Calculated properties

We ran GGA-PBEsol on Y<sub>4</sub>SiSeS<sub>2</sub> in P2/m, no. 10 and found that its K<sub>0</sub> is 87 GPa.
We ran GGA-PBEsol on Nb on the Ta site (next to 12 Pd) in Ta<sub>3</sub>Pd<sub>7</sub>Au<sub>2</sub> in I4/mmm, no. 139 (1 of 6 replaced) and found that its DOS near E<sub>F</sub> (about ±0.4 eV) is 0.493 states/eV per atom.
We ran HSE06 hybrid DFT on Li on the Ge site in GeCu<sub>2</sub>O<sub>4</sub> in Fddd, no. 70 (1 of 4 replaced) (remark: not the ground state; doubtful: the cell isn't fully relaxed) and found that its DOS near E<sub>F</sub> (about ±0.4 eV) is 0.092 states/eV per atom, its spin polarization ratio near the Fermi energy is -88.45 %, its M<sub>tot</sub> per cell is 11 μ_B and its maximum local spin moment is 0.868 μ_B.
We ran GGA-PBEsol on a (10-11) slab of V<sub>7</sub>Fe<sub>6</sub> in R-3m, no. 166 (film 4.0 angstroms in thickness) (remark: doubtful) and found that its DOS near E<sub>F</sub> (about ±0.2 eV) is 1.487 states/eV per atom, its spin polarization ratio near the Fermi energy is -19.21 % and its maximum local spin moment is 2.215 μ_B.
When FrNa<sub>2</sub>Li<sub>2</sub>CuP<sub>2</sub> in C2/m, no. 12 is calculated with HSE06 hybrid DFT (remark: doubtful: the cell and its end members may not have kept one structure), the E<sub>mix</sub> (ref. FrNa<sub>2</sub>Cu<sub>3</sub>P<sub>2</sub> and FrNa<sub>2</sub>Li<sub>3</sub>P<sub>2</sub>, both R-3m) is -16.53 meV atom⁻¹.
We ran HSE06 hybrid DFT on a neutral Al-site vacancy in ZrAuAl<sub>2</sub> in P4/mmm, no. 123 (32 atoms per supercell) and found that its DOS near E<sub>F</sub> (about ±0.4 eV) is 0.365 states/eV per atom.
We ran r2SCAN meta-GGA on YCo3NiSn6 in Cm and found that its DOS near E<sub>F</sub> (about ±0.4 eV) is 0.560 states/eV per atom and its E<sub>mix</sub> (ref. YCo<sub>4</sub>Sn<sub>6</sub> and YNi<sub>4</sub>Sn<sub>6</sub>, both I-42m) is 3.758 meV atom⁻¹.
We ran r2SCAN meta-GGA on the neutral N self-interstitial in CaPtN in P4<sub>2</sub>/mmc, no. 131 (24 atoms per supercell) and found that its max. displacement of host atoms is 0.292 Å.
When a (010) slab of Sc<sub>3</sub>Cu in Pnma, no. 62 (film 8.7 angstroms in thickness) is calculated with PET-OMat-S+D3(BJ) (machine-learned potential) (remark: doubtful), the E<sub>surf</sub> is 1.71 J/m^2.
When NaAgF<sub>4</sub> in Fmmm, no. 69 is calculated with DFT-LDA, the computed max. energy gap near E<sub>F</sub> is 3.666 eV and the computed E<sub>gap</sub> (HOMO-LUMO) is 1.378 eV.
When Ga on the Si site (site 1 of 3) in ZrTi<sub>2</sub>Pt<sub>3</sub>Si<sub>3</sub> in P3m1, no. 156 (1 of 12 replaced) is calculated with PET-OMat-S (machine-learned potential), the substitution energy is 0.28 eV.
When a neutral Mo-site vacancy (site 5 of 7) in Nb<sub>3</sub>Mo<sub>13</sub> in Amm2, no. 38 (in the molybdenum-rich limit, using a cell of 32 atoms) is calculated with PET-OMat-S (machine-learned potential), the ΔE<sub>f</sub> is 3.01 eV.
When Ni on the Ir site in Ir<sub>2</sub>Co<sub>3</sub> in I4/mmm, no. 139 (1 of 10 replaced) is calculated with GGA-PBEsol, the unit cell dimension a is 2.612 Å, the c is 17.36 Å, the average nearest-neighbor distance at the 12-coordinate dopant site is 2.600 Å and the volume change per atom is -1.339 %.
When Fe on the Mn site in Mn<sub>4</sub>Al<sub>13</sub>Si<sub>4</sub> in I-4m2, no. 119 (1 of 8 replaced) is calculated with HSE06 hybrid DFT (remark: doubtful), the substitution energy is -0.31 eV.
When Bi<sub>2</sub>OS<sub>2</sub> in P4/nmm, no. 129 is calculated with rev-vdW-DF2, the median energy of optical excitations is 2.881 eV.
When a neutral Pt-on-Ti antisite defect (site 1 of 2) in Ti<sub>3</sub>NbPt<sub>12</sub> in P4/mmm, no. 123 (32 atoms per supercell) is calculated with r2SCAN meta-GGA, the DOS near E<sub>F</sub> (about ±0.4 eV) is 0.562 states/eV per atom.
When NbSe<sub>2</sub> in P6<sub>3</sub>/mmc, no. 194 is calculated with HISS, the DOS near E<sub>F</sub> (about ±0.4 eV) is 0.512 states/eV per atom.
We ran DFT-LDA on vanadium on the Se site (site 2 of 2) in beta-SeO<sub>2</sub> (1 of 8 replaced) (remark: doubtful) and found that its computed max. energy gap near E<sub>F</sub> is 1.936 eV.
When a neutral Cr-site vacancy (site 3 of 3) in pseudo-hollandite TlCr<sub>5</sub>S<sub>8</sub> (supercell size: 28 atoms, reference: pure elements) is calculated with GGA-PBEsol (remark: not the ground state; doubtful: it relaxed to a cell whose proportions differ from the given one's by over 8%), the ΔE<sub>f</sub> is 2.21 eV.
When a neutral Au interstitial in Au5Ag4Zn4 in P-1 (26-atom cell) is calculated with r2SCAN meta-GGA (remark: doubtful: the cell, or its vacuum, may be too small for this result), the DOS near E<sub>F</sub> (about ±0.4 eV) is 0.247 states/eV per atom.
We ran HISS on a sheet of NiBi2F8 and found that its computed max. energy gap near E<sub>F</sub> is 6.120 eV, its computed E<sub>gap</sub> (HOMO-LUMO) is 6.120 eV and its maximum local spin moment is 1.812 μ_B.
When a (11-20) slab of BaSrPt<sub>2</sub>Ga<sub>2</sub> in P-3m1, no. 164 (film 4.4 angstroms in thickness) is calculated with GGA-PBEsol, the E<sub>vac</sub> − E<sub>F</sub> is 2.83 eV.
We ran GGA-PBEsol on CoAg<sub>2</sub>Al<sub>2</sub> in I4mm, no. 107 and found that its K<sub>0</sub> is 126 GPa.
When a (111) slab of La<sub>6</sub>In<sub>2</sub>N in Fm-3m, no. 225 (film 17.5 angstroms in thickness) is calculated with HISS (remark: doubtful: it includes the strain energy of another functional's geometry), the E<sub>surf</sub> is 0.84 J/m^2.